transition-state theory on r2SCAN+rVV10 gives the reaction O-H* + HfI4 → O-HfI3* + HI at a full inhibitor layer of acetic acid (bound by AcOH + OH* → C2H3O2* + H2O; 3.4 per nm²) on non-crystalline SiO2 with 4.1 surface OH groups per square nanometer (1.45 nm² cell, gas at 10 Pa) (remark: not checked against measurements; a higher saddle may lie on the way; an unconfirmed saddle; one patch of a glass that a learned potential made; the slab has a lower form; with estimated vibrations) a log10 of the net rate per site in s⁻¹, ignoring competing reactions (150 °C) of 3.8, a log10 of the net rate per site in s⁻¹, ignoring competing reactions (250 °C) of 3.9 and a log10 of the net rate per site in s⁻¹, ignoring competing reactions (350 °C) of 3.9.
transition-state theory on r2SCAN+rVV10 gives the reaction [C8H10N]* + HfCp(NMe2)3 → NMe2* + [C8H10N]Hf(C5H5)(NMe2)2* (HfCp(NMe2)3 = (cyclopentadienyl)tris(dimethylamido)hafnium) at a full inhibitor layer of N,N-dimethylaniline (bound by PhNMe2 → C8H10N* + ½ H2; 1.9 per nm²) on bare Ru(0001) (1.57 nm² cell, gas at 10 Pa) (remark: not checked against measurements; from a constrained structure, not a true saddle; the final products' energy is unknown; with estimated vibrations) a log10 of the net rate per site in s⁻¹, ignoring competing reactions (150 °C) of -55.2, a log10 of the net rate per site in s⁻¹, ignoring competing reactions (250 °C) of -46.0 and a log10 of the net rate per site in s⁻¹, ignoring competing reactions (350 °C) of -39.7.
transition-state theory on rev-vdW-DF2//r2SCAN+rVV10 gives the reaction O-H* + MoO2Br2 → O-MoOBr2(OH)* on beta-Si3N4 (0001) with 6.0 OH and 6.0 NH groups per nm² (1.50 nm² cell, gas at 10 Pa) (remark: this method missed its lab check on sticking probabilities; a lower path may exist; the product can fall back, so it assumes a further step that takes 1 s; the slab has a lower form; with estimated vibrations) a log10 of the net rate per site in s⁻¹, ignoring competing reactions (150 °C) of -8.6, a log10 of the net rate per site in s⁻¹, ignoring competing reactions (250 °C) of -9.5, a log10 of the net rate per site in s⁻¹, ignoring competing reactions (350 °C) of -10.2 and a log10 of the net rate per site in s⁻¹, ignoring competing reactions (450 °C) of -10.6.